Compound  Space group  System  Functional  Result  experiment
AlMn₂Nb  Fm3̄m  on the lattice of NbRu2Al  DFT (PBE)  ⟨dNN⟩ 2.678 Å; mean bond length between the Mn site and its 8 nearest neighbours 2.678 Å  -
Al₁₂W  Im3̄  -  DFT (r2SCAN)  near-Fermi-level density of states (DOS, window half-width ≈ 0.4 eV) 0.302 states/eV per atom  -
NbTaCN  P4/mmm  +4.5% uniaxial strain along [001]  DFT (PBE)  volume per atom 11.3 A^3/atom  -
Ru  Fm3̄m  -  DFT (LDA)  C44 276.4 GPa; ν_VRH 0.261; isotropic aggregate VP 7.131 km/s; vt (polycrystal) 4.057 km/s; Debye temperature from elastic constants 567.6 K  Ru (hcp, P63/mmc): Poisson's ratio 0.25, longitudinal speed of sound 6530 m/s (293 K), transverse speed of sound 3740 m/s; Ru (hexagonal, P63/mmc): Debye temperature 600 K